diamond cubic Si (space group Fd-3m), antimony–selenium defect pair (Sb<sub>Si</sub>–Se<sub>Si</sub>), charge 0, spin 1/2, about C3v symmetry, nucleus: Se with 3 Si at 2.42 Å, part of the defect, 2.42 Å from the atom with the most spin / r2SCAN on HSE06 geometries (remark: probably depends on the cell's size; the isotropic part lacks core polarization; in a test radical the isotropic part was over 25% off the all-electron value) / A<sub>iso</sub>(⁷⁷Se) 745 MHz / uniaxial hyperfine parameter (A∥ − A<sub>iso</sub>)/2 of selenium-77 19.1 MHz